Computed values

| Compound | Case | Method | Remark | avg. Ru 3d ΔBE (initial state, vs. electrode-interior avg.) [eV] | Lowest Ru 3d binding energy shift in the initial-state approximation, relative to the average binding energy in the electrode interior [eV] | Highest Ru 3d binding energy shift in the initial-state approximation, relative to the average binding energy in the electrode interior [eV] |
|---|---|---|---|---|---|---|
| a-SiO2 between two Ru(0001) contacts (1.1 extra O/nm²) | model's 18 Ru atoms bonded to nine Ru in the electrode in a stack | PBEsol on r2SCAN geometries | atoms' shifts narrowly missed their lab check; one small model of the interface | -0.28 | -0.33 | -0.20 |